Simulation summary

## Y2Sc6O [Fm-3m, no. 225], titanium atom occupying an yttrium lattice site (Ti_{Y}), site fraction 1/8
MACE-MPA-0 (machine-learned potential) results
substitution energy: 0.21 eV

## Mo3SnS6Se2 [P3m1, no. 156], arsenic atom occupying a sulfur lattice site (As_{S}) (site 2 of 6), site fraction 1/18
PET-OMAD-S (machine-learned potential) results
remark: doubtful: it includes the strain energy of another functional's geometry
substitution energy: 1.46 eV

## Ba2Pt6GaGe [R-3m, no. 166], potassium atom occupying a barium lattice site (K_{Ba}), site fraction 1/6
BEEF-vdW results
substitution energy: 1.79 eV

## ZnInAlTe4 [I-4, no. 82], hafnium atom occupying an indium lattice site (Hf_{In}), site fraction 1/5
PBEsol results
substitution energy: 0.73 eV